Simulation summary

Ag2Ni3Sn2 in C2/m, uniaxial [010] strain of -1.5% by PET-OMat-S (machine-learned potential) → energy relative to the unstrained cell 0.826 meV/atom, uniaxial stress, positive in tension -1.005 GPa
Sn2Si3Ge5 in I-4m2, +2.4% biaxial strain in the (001) plane by MACE-MPA-0 (machine-learned potential) → energy relative to the unstrained cell 6.353 meV/atom, mean in-plane stress, positive in tension 1.672 GPa
h-boron nitride in P63/mmc, uniaxial [0001] strain of +1% by rev-vdW-DF2 → energy relative to the unstrained cell 0.021 meV/atom, uniaxial stress, positive in tension 0.340 GPa
Mg2GeSnO6 in Cc, biaxially strained by +1.5% in the (100) plane by r2SCAN meta-GGA → energy relative to the unstrained cell 2.310 meV/atom, mean in-plane stress, positive in tension 2.215 GPa